First-principles data

According to PBE, strontium calcium iridium oxide (SrCaIrO$_{4}$) in I4mm has a formation energy of -1.9 eV per atom.
At the PBE level, HfZrGe2O8 in C222 shows a formation energy of -2.5 eV per atom.
According to PET-OMAD-S (machine-learned potential), InBN$_{2}$ in P-4m2 has a formation energy of -0.1 eV per atom.
At the PBE level, aluminum yttrium scandium oxide (AlYSc$_{2}$O$_{6}$) in R32 shows a formation energy of -3.2 eV per atom.
According to PET-OMat-S (machine-learned potential), CdP$_{2}$SnS$_{6}$ in R-3 (R-3 ordered phase, 0% dissimilar pairs) (remark: doubtful: it includes the strain energy of another functional's geometry) has a formation energy of -0.4 eV per atom.
According to PBE, La2Pd4Ga3Al3 in P6/mmm has a formation energy of -0.8 eV per atom.
According to LDA, Sn$_{5}$C$_{4}$Ge in P3m1 has a formation energy of 0.8 eV per atom.
At the r2SCAN level, rock-salt yttrium monoselenide shows a formation energy of -2.0 eV per atom.
At the PBE level, tantalum niobium carbide (TaNbC$_{2}$) in P-6m2 shows a formation energy of -0.5 eV per atom.
At the MACE-MPA-0 (machine-learned potential) level, CuIn$_{3}$ intermetallic in Immm shows a formation energy of 0.1 eV per atom.
According to LDA, titanium molybdenum nitride (TiMoN$_{2}$) in P-3m1 has a formation energy of -1.4 eV per atom.
According to PBEsol, CsKHCl in P4mm has a formation energy of -1.1 eV per atom.
According to PBE, nickel chromium manganese germanide (NiCr$_{2}$Mn$_{2}$Ge$_{4}$) in Cmce has a formation energy of 0.1 eV per atom.
According to PBE, Ta3Co5Si2 in P4/mbm has a formation energy of -0.4 eV per atom.
At the PBEsol level, scandium bismuth iron oxide (ScBiFe$_{2}$O$_{6}$) in P4/mmm shows a formation energy of -1.6 eV per atom.
At the rSCAN level, lanthanum yttrium scandium oxide (LaYSc$_{2}$O$_{6}$) in I-42m (remark: doubtful: it includes the strain energy of another functional's geometry) shows a formation energy of -3.8 eV per atom.